First-principles data

Compound, Space group, Theory, Result
La5Ge3C, P63/mcm, r2SCAN, volume 27.4 Å³ per atom
Lu3O3N, Cmcm, r2SCAN+rVV10, calculated band gap 1.90 eV
MnClF, "Pmn2_1, orthorhombic", r2SCAN, net magnetic moment 0.00 μB per atom
potassium chromium arsenide K3CrAs2, "Ibam, orthorhombic", r2SCAN, volume 31.5 Å³ per atom